According to MACE-MPA-0+D3(BJ) (machine-learned potential), Cd4Zn2SeS5 in P3m1 has a formation energy of -0.69 eV/atom. According to revPBE, VN in P-6m2 (on the lattice of WN) (remark: doubtful) has a density of states within about 0.2 eV of the Fermi level of 0.133 states/eV per atom. At the DFT (LDA) level, BeZn3S4 in P3m1 shows a hole mass (harmonic mean over directions) of 0.476 m_e. At the DFT (PBEsol) level, a nanosheet of Sc2Se2Te (biaxially strained in plane by +3.6%) (remark: without LO-TO splitting) shows a highest zone-center phonon frequency of 251 cm-1.